{"compound": "monoclinic HfO2", "space_group": "P21/c", "system": "Ba on Hf's site next to Sr on Hf's site", "method": "hybrid DFT (HSE06)", "remark": "the host may rearrange around Ba_Hf–Sr_Hf(0)", "ε(0/2-) − Ev [eV]": 1.68, "Ec − ε(0/2-) [eV]": 4.01}
{"compound": "TiBa2S4", "space_group": "Pnma", "system": "Ti_i center", "method": "r²SCAN+rVV10 with HSE06 band edges", "remark": "From another starting structure this defect rearranged the whole cell, so a lower form exists, its energies are upper limits, and its levels may be wrong", "ε(4+/3+) − Ev [eV]": 0.54, "Ec − ε(4+/3+) [eV]": 2.42, "ε(3+/2+) − Ev [eV]": 1.21, "Ec − ε(3+/2+) [eV]": 1.74, "ε(2+/+) − Ev [eV]": 2.07, "Ec − ε(2+/+) [eV]": 0.89}
{"compound": "h-boron nitride", "space_group": "P63/mmc", "system": "Si_N center", "method": "r²SCAN+rVV10 with HSE06 band edges", "no. of unpaired e⁻ (charge +3)": 0.00, "no. of unpaired e⁻ (charge +1)": 0.00, "no. of unpaired e⁻ (charge 0)": 1, "no. of unpaired e⁻ (charge -1)": 0.00}
{"compound": "Sn2BeMgAs4", "space_group": "I-4", "system": "Li_Be center", "method": "r²SCAN+rVV10 with HSE06 band edges", "ε(0/-) − Ev [eV]": 0.04, "Ec − ε(0/-) [eV]": 1.23}
{"compound": "BaHfS3 (barium hafnium sulfide)", "space_group": "Pnma", "system": "(100) slab, terminated by 2 S, with Ba beneath, from the bulk band edges", "method": "DFT (r2SCAN)", "EA [eV]": 4.83}
{"compound": "PdSe2 (palladium diselenide)", "space_group": "P-3m1", "method": "hybrid DFT (HSE06)", "calculated bandgap in the monolayer limit [eV]": 1.08}
{"compound": "Mg5In2", "space_group": "Ibam", "system": "neutral Mg vacancy, site 4a at 0 0 0.25, Mg-rich", "method": "DFT (r2SCAN)", "formation energy E_f [eV]": 0.68}
{"compound": "β-K2SO4-type cesium tetrachlorozincate(001) surface", "system": "Cs-terminated, with 2 Cl beneath", "method": "r²SCAN+rVV10", "surface energy per unit area [J/m2]": 0.18}
{"compound": "Ni3V2O8 (nickel orthovanadate)", "space_group": "Cmce", "system": "(110) slab, O-terminated, with a half layer of O and NiVO beneath", "method": "r²SCAN+U", "m_loc of the uppermost Ni sites [μB]": 1.61}
{"compound": "Bi2Mg2Ca", "space_group": "P-3m1", "system": "Al_Mg center, growth conditions most conducive to defect formation", "method": "r²SCAN+rVV10 with HSE06 band edges", "E_form (EF at midgap) [eV]": 0.62}
{"compound": "As2SO6", "space_group": "P21212", "system": "Al on As's site", "method": "r²SCAN+rVV10 with HSE06 band edges", "remark": "further charges may be stable", "no-phonon line energy for hole trapping by the defect in charge state -1 [eV]": 3.72, "lattice relaxation energy for hole capture by the -1 charge state [eV]": 1.60, "mean energy of the phonons coupled to hole capture by a centre of charge -1 [meV]": 53, "classical hole capture barrier (q = -1) [eV]": 0.70, "free-to-bound emission peak (radiative hole capture, initial q = -1) [eV]": 2.12, "luminescence band width at 300 K for capture of a hole by the defect with charge -1 [eV]": 0.78}
{"compound": "Gd2IrO6", "space_group": "P212121", "system": "(120) surface, ending in half a plane of O over half a plane of O, O, IrO, O, Gd2IrO7 and Gd", "method": "DFT (r2SCAN)", "vertical relaxation of surface oxygen (negative towards the centre of the slab) [Å]": 0.01}